formula  space group  functional  mean electron mass [m_e]
Cd<sub>2</sub>AgGaTe<sub>4</sub>  I-42m, No. 121  r²SCAN  0.08
CdZn4O5  I-4m2  r²SCAN  0.14
LiTaN2  I-42d  r²SCAN  0.50
RbTlGe2Cl6  R3  mTASK  0.49